DFT results

Calculations on CsHgZn3As3 (cesium mercury zinc arsenide) (space group Pmm2) with r²SCAN yield a formation enthalpy of -0.28 eV atom⁻¹. With GGA-PBEsol, we obtain for BaSc2AgZn intermetallic (space group I4mm) a lowest optical phonon frequency at Γ (imaginary shown as negative) of 81.54 cm^-1. With r2SCAN0, we obtain for Mg4CdSSe4 (space group Imm2) a theoretical smallest direct gap of 4.096 eV. Calculations on Sn3S2Se4 (space group P3m1) (+1% uniaxial strain along [0001], other dimensions held) with r2SCAN+D3(BJ) yield a lowest optical phonon frequency at Γ (imaginary shown as negative) of 18.32 cm^-1. With DD-r2SCANH, we obtain for Ag3NbSe2Te2 (space group Cmm2) a theoretical smallest direct gap of 2.497 eV. Calculations on POF (space group P21) with LDA yield a lowest optical phonon frequency at Γ (imaginary shown as negative) of 106.1 cm^-1. With PET-OMat-S (machine-learned potential), we obtain for Fe2RuIrSr2Si4 (space group C222) a bulk modulus B_0 of 70 GPa. With r²SCAN, we obtain for Pb2Si (space group I-4m2) (remark: without LO-TO splitting) a highest Γ-point phonon frequency of 289 cm^-1.